First-principles data

compound, symmetry, method, volume [Å³/atom]
Sr4Sn2RuO10, "P2_1/c, #14", DFT (r2SCAN), 13.6
Ni3BeSi2, "P-3m1, #164", DFT (PBEsol), 10.2